Simulation summary

In2 Sb1 Te1 [P4/mmm] by DFT (r2SCAN) => phonon-limited resistivity at 300 K 21.5 μΩ cm
Ti-Ta-Mo compound TiTaMo6 [Amm2] by DFT-PBEsol => phonon-limited resistivity at 300 K 5.9 μΩ cm
Ag-Zn-In compound AgZnIn [F-43m] by DFT-PBEsol => phonon-limited resistivity at 300 K 10.4 μΩ cm
HfNiP [P63/mmc] by DFT (r2SCAN) => phonon-limited resistivity at 300 K 30.1 μΩ cm